Computed values

We ran HSE06 on rhombohedral In7P6As (space group R3m) and found that its calculated band gap is 1.07 eV.
When hexagonal HfTe2 (space group P63mc) (biaxial ε_∥ = -1%, (0001) plane) is calculated with rev-vdW-DF2, the calculated band gap is 0.00 eV.
We ran r2SCAN on tetragonal AlGaSe5 (space group I-4) (pressure: 1.5 GPa) and found that its calculated band gap is 1.95 eV.
When rhombohedral In6AlP6Sb (space group R3m) is calculated with PBEsol0, the calculated band gap is 0.87 eV.
When rhombohedral Pb3CdSTe3 (space group R3m) is calculated with PBE0, the calculated band gap is 1.49 eV.
When hexagonal NaPbSb (space group P63mc) is calculated with HSE06 (remark: doubtful: the gap is so narrow that the bands may be crossed or inverted), the calculated band gap is 0.12 eV.
When trigonal PbGe4C (space group P3m1) is calculated with r2SCAN, the calculated band gap is 0.00 eV.
When Sr3In2O5Se (space group P4/mmm) is calculated with HSE12s, the calculated band gap is 2.03 eV.
When tetragonal PbGeO4 (space group I-4m2) is calculated with PBEsol+D3(BJ), the calculated band gap is 0.00 eV.
We ran r2SCAN+rVV10 on trigonal BeMn3Te4 (space group P3m1) (keeping the BeCd3Te4 lattice) and found that its calculated band gap is 0.93 eV.
We ran r2SCAN on monoclinic Sn2Pt2S7Te (space group Cm) and found that its calculated band gap is 0.66 eV.
We ran HSE06 on hexagonal FeIn2Si (space group P63/mmc) (remark: doubtful: it relaxed to a cell whose proportions differ from the given one's by over 8%) and found that its calculated band gap is 0.00 eV.